DFT results

| Formula | Functional | Remark | Clamped-ion relative permittivity | Static dielectric constant κ |
|---|---|---|---|---|
| amorphous Hf42Al25La21Zr12 oxide | r²SCAN+rVV10 | a learned potential made the glass | 4.02 | 18.8 |